When the step along [011] on the (100) surface of Cu (Fm-3m) (unreconstructed, one layer high, from the vicinal (7 -1 1) surface with terraces 8.8 Å wide, for the Cu atom with 10 neighbours within 3.03 Å) is calculated with DFT (PBEsol), the outward displacement from the bulk position normal to the vicinal surface is 0.06 angstrom, the average bond length change relative to bulk is -0.1 % and the centre of the occupied d band (ε<sub>d</sub> − E<sub>F</sub>) is -2.67 eV. We ran DFT (PBEsol) on a step running parallel to [010] on Al-terminated (100) terraces of NiAl (nickel monoaluminide) (Pm-3m) (unreconstructed, one layer high, from the vicinal (201) surface with terraces 5.7 Å wide, second lowest-energy edge termination in PBEsol at midway chemical potentials, whose least coordinated atom is Al with 6 neighbours, with 0.5 more Al atoms per period than the crystal and its terraces would have, for the Ni atom with 13 neighbours within 2.98 Å) and found that its outward displacement from the bulk position normal to the vicinal surface is -0.02 angstrom, its average bond length change relative to bulk is -0.1 % and its centre of the occupied d band (ε<sub>d</sub> − E<sub>F</sub>) is -2.33 eV. We ran DFT (PBEsol) on the ledge along [011] on the (100)-oriented surface of TiN (titanium nitride) (Fm-3m) (one-layer step without reconstruction, taken from a (9 -1 1) vicinal with 13.4 Å terraces, most stable PBEsol edge at the centre of the chemical potential window, lowest coordination at N (CN 3), 0.5 more N per period along the step than bulk and terraces account for, averaged across N atoms of CN 5, counting neighbours out to 2.53 Å) and found that its outward displacement from the bulk position normal to the vicinal surface is 0.03 angstrom and its average bond length change relative to bulk is 0.3 %. We ran DFT (r2SCAN) on the (111) face of RuAl (ruthenium aluminide) (Pm-3m) (relaxed 1×1 slab, t = 15.5 Å, layer spacing d = 0.86 Å at the cut, as-cleaved Ru/Al surfaces, uppermost Al on the Al surface) (remark: r2SCAN probably overstates the clean faces' magnetism) and found that its outward displacement from the ideal bulk position is -0.17 angstrom, its lateral atomic relaxation from the bulk-truncated position is 0.00 angstrom, its QTAIM atomic charge is 1.41 e, its minimum Al-Ru distance is 2.439 angstrom and its atomic moment μ<sub>at</sub> is 0.00 μ_B.